A surface Ir atom (bonded to 9 Ir, and to N of the adsorbate; 0.2 Å above the adsorbate-free surface's top heavy atom; one of 2 alike) beside intact adsorbed Hf(NEtMe)4 on bare Ir(111) surface (coverage 0.63 per nm²) was studied in r2SCAN+rVV10, where its shortest Ir–Ir bond length equals 2.73 Å, its longest Ir-Ir bond distance equals 2.81 Å and its Ir–N(ads) bond length equals 2.15 Å.